First-principles data

[LAK] B₃AlN₂As₂ (space group No. 6): calculated direct band gap = 0.322 eV
[evGW0@PBEsol] In2Al3PAs4 (space group Imm2): calculated E_gap = 1.85 eV